DFT results

Sb3Al4P4As3 [#160] by MACE-MPA-0 (machine-learned potential) → cell volume per atom 26 Å^3/atom
MgCd3Zn4O8 [Pm], +2.25% uniaxial strain along [001] by B3LYP → calculated lowest direct bandgap 2.154 eV
Chevrel-phase Mo6LaSe8 by GGA-PBE → cell volume per atom 21 Å^3/atom
Pb2Si3C2Ge3 [#160] by LDA → density of states N(E) averaged over approximately E_F ± 0.2 eV 0.194 states/eV per atom